Simulation summary

N-type carriers in trigonal Ca3TeSe2 in P-3m1, no. 164 was studied in r2SCAN with spin–orbit coupling, where its Seebeck coefficient at 900 K (doping 1e+18 per cm³) equals -637 μV/K, its Seebeck coefficient at 900 K (doping 1e+19 per cm³) equals -439 μV/K, its Seebeck coefficient at 900 K (doping 1e+20 per cm³) equals -246 μV/K and its Seebeck coefficient at 900 K (doping 1e+21 per cm³) equals -86 μV/K. Holes in α-TaBiO4 was studied in r2SCAN with spin–orbit coupling, where its Seebeck coefficient at 900 K (doping 1e+18 per cm³) equals 794 μV/K, its Seebeck coefficient at 900 K (doping 1e+19 per cm³) equals 596 μV/K, its Seebeck coefficient at 900 K (doping 1e+20 per cm³) equals 397 μV/K and its Seebeck coefficient at 900 K (doping 1e+21 per cm³) equals 200 μV/K. Holes in orthorhombic BaTe2 in Pnma, no. 62 was studied in r2SCAN with spin–orbit coupling (remark: The undoped crystal's own electrons and holes change the coefficient by 10 μV/K or more up to 10¹⁸ per cm³ at 600 K and up to 10¹⁹ at 900 K, and the second set's often at heavier doping and lower temperature too. Those values, of which some even have their sign reversed, hang on the gap, and on giving electrons and holes the same relaxation time. r2SCAN usually makes a gap too narrow. HSE06 gives these bands a gap of 0.76 eV), where its Seebeck coefficient at 900 K (doping 1e+18 per cm³) equals -96 μV/K, its Seebeck coefficient at 900 K (doping 1e+19 per cm³) equals 133 μV/K, its Seebeck coefficient at 900 K (doping 1e+20 per cm³) equals 288 μV/K and its Seebeck coefficient at 900 K (doping 1e+21 per cm³) equals 112 μV/K. Within r2SCAN with spin–orbit coupling, holes in rhombohedral UOF4 in R3m, no. 160 (remark: The holes are so heavy that they may hop rather than move in bands, which the calculation assumes) is found to have a Seebeck coefficient at 900 K (doping 1e+18 per cm³) of 883 μV/K, a Seebeck coefficient at 900 K (doping 1e+19 per cm³) of 685 μV/K, a Seebeck coefficient at 900 K (doping 1e+20 per cm³) of 486 μV/K and a Seebeck coefficient at 900 K (doping 1e+21 per cm³) of 286 μV/K.